ωB97M-V//ωB97X-D3(BJ) gives the gas-phase protolysis GeH(OCH3)3 + CH3OH → Ge(OCH3)4 + H2 a molar reaction enthalpy Δ$_r$H at T = 298 K of -37.8 kJ mol⁻¹, a reaction free energy ΔG at 100 °C and 1 bar of -16.4 kJ mol⁻¹, a reaction free energy ΔG at 200 °C and 1 bar of -10.2 kJ mol⁻¹, a reaction free energy ΔG at 300 °C and 1 bar of -4.2 kJ mol⁻¹ and a reaction free energy ΔG at 400 °C and 1 bar of 1.6 kJ mol⁻¹.
r²SCAN gives an O atom (neighbours Ga at 2.08 Å (which has 4 O), In at 2.09 Å (5 O), In at 2.19 Å (6 O), In at 2.31 Å (6 O); 2.68 Å from the defect) at an O vacancy holding one H (charge +1; as H on metal; the missing O was bonded to 2 In and 1 Ga; nearest metals Ga at 1.8 Å, In at 2.1 Å, In at 2.6 Å, In at 3.2 Å and In at 3.7 Å) in a-InGaZnO (In:Ga:Zn = 3:1:1) (remark: not checked against measurements; a learned potential made the glass; without the cell's charged background, about 0.2 eV higher per unit of positive charge; with the core hole its sign may differ) an initial-state ΔBE(O 1s) vs. the O mean in the defect-free film of 0.40 eV and an O 1s binding energy shift in the initial-state approximation, relative to the same atom without the defect of 0.59 eV.
HSE06 predicts that chlorine interstitial (Cl_i) in amorphous In$_2$O$_3$ (remark: a learned potential made the glass; not checked against measurements; a lower hop is often missed; one hop doesn't show how mobile it is) has a site-to-site standard deviation of the lowest single-hop migration barrier of Cl in charge state -1 of 0.58 eV.
r2SCAN+rVV10 gives the band of the Mg-O stretch of OH2 bonded to Mg (one mode per cell) at the reacting site before the step Mg-O-H* + Hf(NMe2)4 → Mg-O-Hf(NMe2)3* + HNMe2 (earlier: MgCp2 binds at O-H and loses Cp as CpH, then H2O replaces the grafted group's Cp with OH, releasing CpH) on α-cristobalite SiO$_2$(101) surface with 4.9 single silanol groups per nm² (1.6 nm² per periodic cell) (remark: other bonds also changed, which the equation doesn't show; less sure, as it couples to atoms that were held) an assigned motion's contribution to the vibrational band of 64 %.